crystal, method, remark, ΔHf [eV/atom], lab value
vacancy-ordered double perovskite rubidium hexachlorostannate, MS2, doubtful: it includes the strain energy of another functional's geometry, -1.66, "formation enthalpy -1.761 eV/atom (single crystal, 298 K)"